* 1T-HfS2: vdW-DF3-opt2 net moment 0.00 μB/atom